Calculated properties

r2SCAN gives an O atom (bonded to 3 In; 2.88 Å from the defect) at interstitial H (charge -1; as H on metal; nearest metals In at 1.8 Å, In at 2.3 Å, Ga at 3.2 Å, Zn at 3.5 Å and Ga at 3.5 Å) in InGaZnO4 (amorphous, low density, 5.53 g/cm³) (remark: not checked against measurements; a learned potential made the glass; usually not the lowest form at this charge; without the cell's charged background, about 0.2 eV higher per unit of positive charge; with the core hole its sign may differ) an O 1s binding energy shift in the initial-state approximation, relative to the O mean in the pristine film of -0.61 eV and an initial-state oxygen 1s core-electron binding energy minus that of the same atom without the defect of -0.32 eV.